Simulation summary

* aqueous [Cu(C6H5N3)2(H2O)4]²⁺, octahedral, doublet, ligand bound by 2 ring N, protonated at ring N ×2; ligand, in any protonation state: benzotriazole: ωB97M-V/SMD//B3LYP-D4 with no outer waters E_HOMO -9.362 eV, LUMO energy (may be a diffuse state) -0.883 eV, solvation energy from a continuum solvent model -715.5 kJ mol⁻¹, dipole moment in the center-of-mass frame 5.09 D
* [Y(H3SiO4)(OH)(H2O)6]⁺ cation in water, square antiprismatic, singlet, ligand bound by 1 O, protonated at O ×3; ligand, in any protonation state: silicate: ωB97M-V/SMD//B3LYP-D4 with no outer waters E_HOMO -10.338 eV, LUMO energy (may be a diffuse state) 0.393 eV, solvation energy from a continuum solvent model -427.7 kJ mol⁻¹, dipole moment in the center-of-mass frame 18.42 D
* aqueous species Cr(C6H5O2)(H2O)4²⁺, octahedral, quartet, ligand bound by 1 phenolic O and 1 phenolic OH, protonated at coordinated phenolic O; ligand, in any protonation state: catecholate: ωB97M-V/SMD//B3LYP-D4 with no outer waters E_HOMO -8.424 eV, LUMO energy (may be a diffuse state) -0.147 eV, solvation energy from a continuum solvent model -916.4 kJ mol⁻¹, dipole moment in the center-of-mass frame 16.80 D
* aqueous [Mg(C5H7O2)(OH)(H2O)3], octahedral, singlet, ligand bound by 2 carbonyl O; ligand, in any protonation state: acetylacetonate: ωB97M-V/SMD//B3LYP-D4 with no outer waters E_HOMO -8.549 eV, LUMO energy (may be a diffuse state) 0.608 eV, solvation energy from a continuum solvent model -150.4 kJ mol⁻¹, total dipole μ_tot 8.58 D
* aqueous [TaOF2(OH)2(H2O)]⁻, distorted octahedral, singlet: ωB97M-V/SMD//B3LYP-D4 with no outer waters E_HOMO -10.579 eV, LUMO energy (may be a diffuse state) 0.824 eV, solvation energy from a continuum solvent model -342.7 kJ mol⁻¹, dipole moment in the center-of-mass frame 9.79 D
* [Cu(C4H2O4)(H2O)2]⁻(aq), T-shaped, singlet, ligand bound by 1 carboxyl O; ligand, in any protonation state: maleate: ωB97M-V/SMD//B3LYP-D4 with no outer waters E_HOMO -8.450 eV, LUMO energy (may be a diffuse state) 0.638 eV, solvation energy from a continuum solvent model -382.1 kJ mol⁻¹, dipole moment in the center-of-mass frame 17.89 D
* [Ti(H3SiO4)2(OH)3(H2O)]⁻(aq), octahedral, singlet, ligand bound by 2 O, protonated at O ×6; ligand, in any protonation state: silicate: ωB97M-V/SMD//B3LYP-D4 with no outer waters E_HOMO -10.498 eV, LUMO energy (may be a diffuse state) 0.516 eV, solvation energy from a continuum solvent model -321.6 kJ mol⁻¹, dipole moment in the center-of-mass frame 10.63 D
* aqueous species Ce(C2H3O2)(OH)(H2O)6²⁺, tricapped trigonal prismatic, singlet, ligand bound by 2 carboxyl O; ligand, in any protonation state: acetate: ωB97M-V/SMD//B3LYP-D4 with no outer waters E_HOMO -11.093 eV, LUMO energy (may be a diffuse state) -2.026 eV, solvation energy from a continuum solvent model -887.3 kJ mol⁻¹, dipole moment in the center-of-mass frame 9.72 D